{"compound": "α-cristobalite SiO2(101) slab with single (Q3) silanols at a coverage of 4.9 nm⁻²", "system": "surface O atom (bonded to H and Si, and to Si of the adsorbate; donating an H bond to O; level with the adsorbate-free surface's top heavy atom) beside intact adsorbed SiF2, coverage 0.61 per nm²", "method": "r2SCAN+rVV10", "remark": "at best metastable, as a reacted form is lower", "O–H bond length [angstrom]": 0.98, "O–Si bond length [angstrom]": 1.68, "length of the O-Si bond to the adsorbed species [angstrom]": 2.07, "d(H···O) of the donated H-bond [angstrom]": 2.24}
{"compound": "TaF5 adsorbed on the clean Cu(111) surface", "system": "coverage 1.14 per nm², intact", "method": "rev-vdW-DF2", "remark": "the same calculation in r2SCAN+rVV10 missed its lab check; counts from the monomer, though the vapour can be largely dimers", "adsorption energy (negative if bound) [eV]": -0.34}